Formula & Symmetry & Case & Functional & Remark & Result \\
\hline
m-HfO2 & - & La-for-Hf substitution, charge +2, spin 3/2, about C1 symmetry, nucleus: O with 3 Hf at 2.13 to 2.17 Å, 1 La at 2.37 Å and 1 O at 2.37 Å, 2.37 Å from the atom with the most spin & HSE06 & a lower, rearranged state exists & atomic p spin population ρp (PAW sphere) 0.049 electrons \\
α-Al2O3 & - & Cu-for-Al substitution, charge -1, spin 1/2, about C1 symmetry, nucleus: O with 3 Al at 1.81 to 1.91 Å and 1 Cu at 1.98 Å, 1.98 Å from the atom with the most spin, mean of 2 alike & HSE06 & - & atomic p spin population ρp (PAW sphere) 0.018 electrons \\
indium gallium zinc oxide InGaZnO4 & #10 & S-for-O substitution, Ga and Zn ordered in rows, charge +3, spin 1/2, on the O site with 3 In and 1 Zn at a mean 2.12 Å, about C1 symmetry, nucleus: O with 1 Zn at 2.02 Å, 2 In at 2.16 to 2.20 Å and 1 S at 2.27 Å, 2.27 Å from the atom with the most spin & HSE06 & this charge is never the stable one & atomic p spin population ρp (PAW sphere) 0.256 electrons \\
α-quartz SiO2 & #154 & C-for-O substitution, charge 0, spin 1, about C1 symmetry, nucleus: O with 2 Si at 1.61 to 1.62 Å, 2.73 Å from the atom with the most spin & HSE06 & - & atomic p spin population ρp (PAW sphere) 0.022 electrons \\
beta-Si3N4 & #176 & Sn-for-Si substitution, charge -1, spin 1/2, about Cs symmetry, nucleus: N with 2 Si at 1.67 to 1.69 Å and 1 Sn at 2.05 Å, 2.05 Å from the atom with the most spin, mean of 2 alike & HSE06 & this charge is never the stable one & atomic p spin population ρp (PAW sphere) 0.071 electrons \\
wurtzite ZnO & P63mc & vacancy of Zn next to interstitial H, charge +1, spin 1, about Cs symmetry, nucleus: O with 4 Zn at 1.95 to 1.98 Å, 3.04 Å from the atom with the most spin, mean of 2 alike & HSE06 & - & atomic p spin population ρp (PAW sphere) 0.030 electrons \\
tetragonal TiSrO3 & #140 & Sr vacancy defect, charge -1, spin 1/2, about C1 symmetry, nucleus: Ti with 6 O at 1.85 to 2.08 Å, 2.08 Å from the atom with the most spin, mean of 2 alike & HSE06 & this charge is never the stable one; some of the distortion may be the host's own & atomic p spin population ρp (PAW sphere) -0.003 electrons; d-projected spin magnetization within the atom's PAW sphere -0.022 electrons \\
ordered Hf0.5Zr0.5O2 & #7 & La-for-Zr substitution, polar orthorhombic phase, Hf and Zr in alternate (001) planes, charge +1, spin 1, about C1 symmetry, nucleus: O with 1 Zr at 2.02 Å, 1 Hf at 2.13 Å, 1 O at 2.31 Å and 1 La at 2.51 Å, 2.31 Å from the atom with the most spin & HSE06 & a lower, rearranged state exists; the defect's images may have set the spin's place & atomic p spin population ρp (PAW sphere) 0.303 electrons \\